Computed values

Formula, Case, Theory, Remark, "log10 of the net rate per site in s⁻¹ at 150 °C, ignoring competing reactions", "log10 of the net rate per site in s⁻¹ at 250 °C, ignoring competing reactions", "log10 of the net rate per site in s⁻¹ at 350 °C, ignoring competing reactions"
"methylated a-SiO2 slab modeling SiOCH, bearing 2.8 Si-CH3 groups and 1.4 OH groups per nm²", "reaction Ru(dmbd)(CO)3 → Ru(dmbd)(CO)2* + CO (Ru(dmbd)(CO)3 = tricarbonyl(2,3-dimethylbutadiene)ruthenium) at a full inhibitor layer of (dimethylamino)trimethylsilane (bound by SiMe3(NMe2) + H* → SiC3H9* + C2H7N; 0.7 per nm²), 10 Pa gas pressure, 1.45 nm² cell", transition-state theory on ωB97M-V//r²SCAN+rVV10, "not checked against measurements; a product has no bond to the surface, and might desorb; from a constrained structure, not a true saddle; one patch of a glass that a learned potential made; the slab may have a lower form; with estimated vibrations", -14.1, -11.7, -10.1